Task: estimate the HSE06+D3 result for FeN3O3Br (space group #186) (under 2 GPa) (remark: doubtful).
Answer: hole mass (harmonic mean over directions) 3.231 m_e

Task: estimate the PBEsol result for CaGa4O7 (space group C2/c) (+2.4% uniaxial strain along [100]) (remark: doubtful).
Answer: hole mass (harmonic mean over directions) 1.643 m_e

Task: estimate the PBEsol result for Hf2ZrTiO8 (space group P-42m) (+1% biaxial strain in the (001) plane) (remark: doubtful).
Answer: hole mass (harmonic mean over directions) 2.595 m_e

Q: What does HSE06+D3 give for C10H4Cl2N4S4 (space group #14) (remark: doubtful)?
A: The hole mass (harmonic mean over directions) is 1.393 m_e.

Q: What does rev-vdW-DF2 give for CoI3 (space group #12) (+1.6% strain applied along the [010] axis) (remark: doubtful)?
A: The hole mass (harmonic mean over directions) is 1.501 m_e.

Q: What does PBEsol give for HgZn6Te7 (space group R3m)?
A: The hole mass (harmonic mean over directions) is 0.197 m_e.

Q: What does optB86b-vdW give for C2H7N3O2 (space group #2)?
A: The hole mass (harmonic mean over directions) is 3.615 m_e.

Task: estimate the TM result for C16H12N2O8PtS4 (space group #2) (under 2 GPa) (remark: doubtful).
Answer: hole mass (harmonic mean over directions) 9.002 m_e

Q: What does LDA give for orthorhombic indium monosulfide?
A: The hole mass (harmonic mean over directions) is 0.322 m_e, the shear modulus (Hill average) is 22.02 GPa, the Young's modulus (Hill average) is 56.44 GPa, the Poisson's ratio (Hill average) is 0.282 and the longitudinal speed of sound in a polycrystal is 3.630 km/s.

Task: estimate the LAK result for InGeO3 (space group #162).
Answer: hole mass (harmonic mean over directions) 0.922 m_e

Q: What does PBEsol give for AlMg2SbN4 (space group #31) (-1.5% strain applied along the [001] axis)?
A: The hole mass (harmonic mean over directions) is 1.434 m_e, the energy relative to the unstrained cell is 1.734 meV/atom and the uniaxial stress, positive in tension is -2.795 GPa.

Task: estimate the r²SCAN result for SrBaGeAs2 (space group #4).
Answer: hole mass (harmonic mean over directions) 0.771 m_e

Q: What does OFR2 give for Cd2Pb2SSe2Te (space group Amm2) (remark: doubtful)?
A: The hole mass (harmonic mean over directions) is 0.675 m_e.

Q: What does r²SCAN+D3(BJ)-ATM give for Zr3Sr2O8 (space group #12)?
A: The hole mass (harmonic mean over directions) is 2.230 m_e.

Q: What does r²SCAN give for TiCdBaSe4 (space group #11) ((100) in-plane biaxial strain of +2%)?
A: The hole mass (harmonic mean over directions) is 1.170 m_e, the energy relative to the unstrained cell is 2.351 meV/atom and the mean in-plane stress, positive in tension is 0.666 GPa.

Q: What does GFN1-xTB (tight binding) give for SnSi5C6 (space group #115)?
A: The hole mass (harmonic mean over directions) is 0.804 m_e, the shear modulus (Hill average) is 122.6 GPa, the Young's modulus (Hill average) is 304.8 GPa, the elastic constant C11 is 409.9 GPa and the elastic constant C12 is 57.61 GPa.

Task: estimate the PBEsol result for wolframite indium tantalate (space group #13) ((001) in-plane biaxial strain of -1%) (remark: doubtful).
Answer: hole mass (harmonic mean over directions) 1.983 m_e

Task: estimate the r²SCAN+D4 result for C20H10N2 (space group P-1) (at 3 GPa).
Answer: hole mass (harmonic mean over directions) 2.262 m_e

Task: estimate the mBEEF result for SrCaMgPAs (space group Cmc21) (+1.2% biaxial strain in the (100) plane).
Answer: hole mass (harmonic mean over directions) 0.630 m_e and mean in-plane stress, positive in tension 0.930 GPa

Q: What does SCAN give for C5H12Se4 (space group #82) (remark: doubtful)?
A: The hole mass (harmonic mean over directions) is 4.212 m_e.

Task: estimate the r²SCAN result for MgSrBa2S4 (space group #10).
Answer: hole mass (harmonic mean over directions) 0.583 m_e, shear modulus (Hill average) 26.65 GPa, Young's modulus (Hill average) 68.17 GPa, Poisson's ratio (Hill average) 0.279 and longitudinal speed of sound in a polycrystal 4.741 km/s

Q: What does PBEsol give for fergusonite lutetium niobate (space group #15) (-1% strain applied along the [010] axis)?
A: The hole mass (harmonic mean over directions) is 1.769 m_e, the energy relative to the unstrained cell is 0.773 meV/atom and the uniaxial stress, positive in tension is -2.135 GPa.

Q: What does HSE06+D3 give for carbon dioxide (space group #136) (under 2 GPa) (remark: doubtful: two programs disagree under rVV10)?
A: The hole mass (harmonic mean over directions) is 2.491 m_e.

Task: estimate the r²SCAN result for PdCaO3 (space group #186) (using the CaNiO3 cell parameters) (remark: doubtful).
Answer: hole mass (harmonic mean over directions) 2.250 m_e

Task: estimate the optPBE-vdW result for brookite titanium dioxide (+3.6% [001]/[100] shear strain).
Answer: hole mass (harmonic mean over directions) 1.541 m_e
In experiments on unstrained TiO2 (anatase, I41/amd), the hole mass is 0.8 m_e (298 K).

Task: estimate the PBEsol result for Bi3Mg4Cs (space group #123).
Answer: hole mass (harmonic mean over directions) 0.169 m_e

Task: estimate the SCAN result for LiSb3O8 (space group #12) (remark: doubtful).
Answer: hole mass (harmonic mean over directions) 1.708 m_e

Q: What does SCAN give for C20H17ClN2O4 (space group P1) (remark: doubtful)?
A: The hole mass (harmonic mean over directions) is 7.259 m_e.

Q: What does PBEsol give for Lu2ScNbO7 (space group Cm) (on the lattice of Lu2AlNbO7)?
A: The hole mass (harmonic mean over directions) is 1.901 m_e.

Q: What does r²SCAN give for monoclinic BiSrO3 ((010) in-plane biaxial strain of +3%) (remark: doubtful)?
A: The hole mass (harmonic mean over directions) is 1.000 m_e.

Q: What does HSE06+D3 give for C3H20N4Te10 (space group #42) (remark: doubtful)?
A: The hole mass (harmonic mean over directions) is 3.571 m_e.

Q: What does PBEsol give for ordered In0.5Ga0.25Al0.25P (space group #160) ((0001) in-plane biaxial strain of -0.8%)?
A: The hole mass (harmonic mean over directions) is 0.218 m_e, the energy relative to the unstrained cell is 1.505 meV/atom and the mean in-plane stress, positive in tension is -1.283 GPa.